Within r²SCAN, V$_{5}$Ru$_{6}$In (Immm) is found to have an electrons per atom (filled shells, In 5p) of 2.4 and a band centre from the Fermi level (filled shells, In 5p) of -3.93 eV.

ordered V$_{3}$In$_{0.25}$Al$_{0.75}$ (Pmmm) was studied in r²SCAN, where its electrons per atom (filled shells, V 3d) equals 4.0, its band centre from the Fermi level (filled shells, V 3d) equals -1.43 eV, its electrons per atom (filled shells, In 5s) equals 1.2, its band centre from the Fermi level (filled shells, In 5s) equals -6.71 eV, its electrons per atom (filled shells, In 5p) equals 2.8 and its band centre from the Fermi level (filled shells, In 5p) equals -2.73 eV.

BaFe12O19 (P63/mmc) was studied in r²SCAN+U, where its electrons per atom (filled shells, Ba 5p) equals 5.9, its band centre from the valence band top (filled shells, Ba 5p) equals -10.79 eV, its electrons per atom (filled shells, Fe 3d) equals 5.7, its band centre from the valence band top (filled shells, Fe 3d) equals -5.80 eV, its electrons per atom (filled shells, O 2p) equals 5.2 and its band centre from the valence band top (filled shells, O 2p) equals -3.16 eV.

Within r²SCAN, arsenic dioxide (AsO$_{2}$) (C2/c) is found to have an electrons per atom (filled shells, As 4s) of 1.1, a band centre from the valence band top (filled shells, As 4s) of -8.20 eV, an electrons per atom (filled shells, As 4p) of 1.4, a band centre from the valence band top (filled shells, As 4p) of -5.26 eV, an electrons per atom (filled shells, O 2p) of 4.9 and a band centre from the valence band top (filled shells, O 2p) of -3.29 eV.

Li$_{2}$S·5H$_{2}$O (Cmcm) was studied in r²SCAN+rVV10, where its electrons per atom (filled shells, O 2p) equals 5.0, its band centre from the valence band top (filled shells, O 2p) equals -4.47 eV, its electrons per atom (filled shells, H 1s) equals 0.4, its band centre from the valence band top (filled shells, H 1s) equals -7.27 eV, its electrons per atom (filled shells, S 3p) equals 5.1 and its band centre from the valence band top (filled shells, S 3p) equals -0.26 eV.

Zr2Br3Cl (Pmn21) was studied in r²SCAN+rVV10, where its electrons per atom (filled shells, Zr 4d) equals 3.0, its band centre from the valence band top (filled shells, Zr 4d) equals -2.46 eV, its electrons per atom (filled shells, Br 4p) equals 5.2, its band centre from the valence band top (filled shells, Br 4p) equals -4.82 eV, its electrons per atom (filled shells, Cl 3p) equals 5.4 and its band centre from the valence band top (filled shells, Cl 3p) equals -5.45 eV.

BaAgAu$_{2}$Si (P4/mmm) was studied in r²SCAN, where its electrons per atom (filled shells, Ba 5p) equals 6.0, its band centre from the Fermi level (filled shells, Ba 5p) equals -14.40 eV, its electrons per atom (filled shells, Ag 4d) equals 9.8, its band centre from the Fermi level (filled shells, Ag 4d) equals -5.52 eV, its electrons per atom (filled shells, Au 5d) equals 9.7 and its band centre from the Fermi level (filled shells, Au 5d) equals -4.87 eV.

Sr$_{6}$Y$_{2}$Ga$_{4}$O$_{15}$ (C2) was studied in r²SCAN, where its electrons per atom (filled shells, O 2p) equals 5.1 and its band centre from the valence band top (filled shells, O 2p) equals -1.34 eV.